Simulation summary

1. W3MoRu12 (Pmm2), neutral vacant Ru site (Va_Ru) (site 5 of 8), supercell size: 32 atoms: optPBE-vdW DOS near EF (about ±0.4 eV) 0.995 states/eV per atom
2. MgIrP (Pnma), Al substituting for Mg, 1 in 8: rMS-RPBEl DOS near EF (about ±0.4 eV) 0.323 states/eV per atom
3. Sc3TiN4 (Cmmm): EV93 DOS near EF (about ±0.4 eV) 0.198 states/eV per atom
4. YCuZn (P31m), Al substitutional on Zn (Al_Zn), 1 of 9 replaced: HSE06 DOS near EF (about ±0.4 eV) 0.567 states/eV per atom
5. ZrTaSn2Se8 (P2/m): rVV10 DOS near EF (about ±0.4 eV) 0.350 states/eV per atom
6. A15 Ti3Ir, Zn substitutional on Ti (Zn_Ti), Zn doping level: 4.17%: HSE06 DOS near EF (about ±0.4 eV) 0.817 states/eV per atom
7. Zr3TaSi2 (Fmm2), neutral Si vacancy, 36-atom cell: SCAN+rVV10 DOS near EF (about ±0.4 eV) 0.517 states/eV per atom
8. Ba3Pd2Ag7 (C2/m): HSE06 DOS near EF (about ±0.4 eV) 0.381 states/eV per atom
9. CaAu2Ge2 (I4/mmm): HSEsol DOS near EF (about ±0.4 eV) 0.261 states/eV per atom
10. Hf2NbCN2 (I4mm), Zr substituting for Hf (next to 4 C and 2 N), 1 in 10: optB88-vdW DOS near EF (about ±0.4 eV) 0.317 states/eV per atom
11. Au3O2 (R-3m): PBEsol DOS near EF (about ±0.4 eV) 0.412 states/eV per atom
12. InAl5N5As (P3m1), Sn substitutional on In (Sn_In), 1 of 4 replaced: r2SCAN DOS near EF (about ±0.4 eV) 0.075 states/eV per atom
13. Ni3AgAl4 (P4/mmm), neutral vacant Ni site (Va_Ni) (site 2 of 2), supercell size: 32 atoms: BEEF-vdW DOS near EF (about ±0.4 eV) 0.340 states/eV per atom
14. WPt (Amm2), neutral Pt-on-W antisite (Pt_W) (next to 8 Pt and 4 W), supercell size: 36 atoms: PBEsol DOS near EF (about ±0.4 eV) 0.672 states/eV per atom
15. Hf2Mn3Fe (R-3m), neutral Hf-on-Fe antisite (Hf_Fe), supercell size: 24 atoms: HSE12 (remark: doubtful: the average over energy may be far from the value at the Fermi level itself, and can even change the other way) DOS near EF (about ±0.4 eV) 0.368 states/eV per atom
16. Ta5Mo4 (P-3m1), vanadium substitutional on Ta (site 3 of 3), 1 of 20 replaced: r2SCAN DOS near EF (about ±0.4 eV) 0.796 states/eV per atom
17. Mg3Pd4As (C2/m): PBEsol DOS near EF (about ±0.4 eV) 0.343 states/eV per atom
18. Ba2CuO3 (Immm), Sb substituting for Cu, 1 in 5: BEEF-vdW (remark: doubtful: the average over energy may be far from the value at the Fermi level itself, and can even change the other way) DOS near EF (about ±0.4 eV) 0.123 states/eV per atom
19. tetragonal spinel CuRh2O4, S substitutional on O (S_O), 1 of 16 replaced: BEEF-vdW DOS near EF (about ±0.4 eV) 0.830 states/eV per atom, spin polarisation near the Fermi level -18.15 %, net spin magnetic moment per cell 2.995 μ_B, largest atomic spin magnetic moment 0.271 μ_B
20. TaIrSi (Pnma), Ag substitutional on Ta (Ag_Ta), Ag doping level: 25%: OFR2 DOS near EF (about ±0.4 eV) 0.523 states/eV per atom
21. Y2Rh3Sn5 (P21), Cd substitutional on Sn (Cd_Sn) (site 5 of 5), 1 of 20 replaced: MGGAC DOS near EF (about ±0.4 eV) 0.434 states/eV per atom
22. Pd7BiAs2 (Fmmm), neutral Pd vacancy (10-fold site), 30-atom cell: LDA DOS near EF (about ±0.4 eV) 0.481 states/eV per atom
23. LaZn2Al2 (I4/mmm), Ge substitutional on Al (Ge_Al), 1 of 10 replaced: r2SCAN DOS near EF (about ±0.4 eV) 0.283 states/eV per atom
24. Sn4GeSi3 (R3m), neutral vacant Si site (Va_Si) (next to 3 Ge and 1 Si), supercell size: 32 atoms: HSE06 (remark: doubtful: the average over energy may be far from the value at the Fermi level itself, and can even change the other way) DOS near EF (about ±0.4 eV) 0.174 states/eV per atom
25. Sc4AgZn2In (R-3m), Ga substitutional on Zn (Ga_Zn), 1 of 8 replaced: HSE06 DOS near EF (about ±0.4 eV) 0.533 states/eV per atom
26. Ta2WN3 (P3), neutral vacant N site (Va_N), supercell size: 36 atoms: PBEsol DOS near EF (about ±0.4 eV) 0.341 states/eV per atom
27. ScIrCoB2 (I-4m2), neutral B vacancy, 25-atom cell: HSE06 DOS near EF (about ±0.4 eV) 0.365 states/eV per atom
28. W2B3 (Imm2), neutral vacant W site (Va_W) (8-fold site), supercell size: 25 atoms: PBEsol DOS near EF (about ±0.4 eV) 0.246 states/eV per atom
29. Hf3Zr4TiN8 (R-3m): OFR2 DOS near EF (about ±0.4 eV) 0.343 states/eV per atom
30. Zr5P2Se4 (C2/m), neutral P interstitial, 33-atom cell: HSE12s DOS near EF (about ±0.4 eV) 0.313 states/eV per atom
31. Co6NiAgCu4 (Cm): r²SCAN+rVV10 DOS near EF (about ±0.4 eV) 0.739 states/eV per atom, spin polarisation near the Fermi level -62.50 %, largest atomic spin magnetic moment 1.999 μ_B
32. PtTe (R-3m), Ir substitutional on Pt (Ir_Pt), 1 of 14 replaced: optB88-vdW DOS near EF (about ±0.4 eV) 0.479 states/eV per atom